{"compound": "otherwise H-terminated Si(111)", "system": "gain peak (mostly the Si-H stretch of SiH bonded to three Si) in the infrared difference spectrum (after less before, reacting groups only, field normal to the surface, 20 cm-1 line width) of the step SiH2Cl2(g) → SiHCl2* + H* (at two neighbouring top atoms (bare Si and bare Si)), 1.2 nm² cell", "method": "r²SCAN+rVV10", "remark": "the product may have lower forms", "harmonic vibrational frequency [cm^-1]": 2177}